isolated CH₄ molecule on an unsupported h-BN monolayer containing a 13-atom pore (three rings around one B) with one H on each of the 9 rim atoms by RPBE-D3(0) on r2SCAN+rVV10 geometries (remark: r2SCAN+rVV10 missed its lab check on the few such cases measured; partly strain, at r2SCAN+rVV10's lattice constant) => barrier to pass through the sheet from its deepest physisorption well 0.045 eV